- La2TiCuAs2O2 (P-4m2): r²SCAN heat of formation -2.2 eV per atom